tetragonal Ba2 O1 Sn1 Sr1 (No. 123) by LDA (remark: doubtful: the cell and its end members may not have kept one structure) => energy of mixing from Ba3SnO and Sr3SnO in the Pm-3m structure 21.28 meV/atom